DFT results

With harmonic transition-state theory on optB88-vdW//rev-vdW-DF2, we obtain for the dissociation of adsorbed CH<sub>3</sub>CH(CH<sub>3</sub>)OH into adsorbed CH<sub>3</sub>C(CH<sub>3</sub>)OH and H on Mo(110) with 2.3 preadsorbed Cp ligands per nm² (1.75 nm² surface supercell) (remark: the same calculation in rev-vdW-DF2 missed its lab check on clean surfaces' barriers; any barrier to entering the layer is left out; may be too fast, as any rise to the separated fragments isn't counted) a log10 of the reaction probability per collision from the gas (300 °C, if the layer doesn't block it) of -4.7.
Calculations on the dissociation of adsorbed CH<sub>3</sub>CH<sub>2</sub>OH into adsorbed CH<sub>3</sub>CHOH and H on Ru(0001) with 1.9 preadsorbed Cp ligands per nm² (1.59 nm² surface supercell) with harmonic transition-state theory on RPBE//rev-vdW-DF2 (remark: any barrier to entering the layer is left out) yield a log10 of the reaction probability per collision from the gas (300 °C, if the layer doesn't block it) of -14.0.